compound & system & theory & remark & ionization potential (IP) [eV] \\
\hline
SnGeO$_4$ & nanosheet & DFT-PBE & - & 8.4 \\
In$_6$TeS$_5$ & nanosheet, +0.75% uniaxial strain along a shortest lattice vector & r2SCAN+rVV10 & doubtful & 6.6 \\
Bi$_5$SbTe$_9$ & nanosheet, -0.5% biaxial strain in its plane & HSEsol & - & 5.6 \\
W$_2$MoS$_3$Se$_3$ & nanosheet, +2% biaxial strain in its plane & DFT-PBE & doubtful & 5.3 \\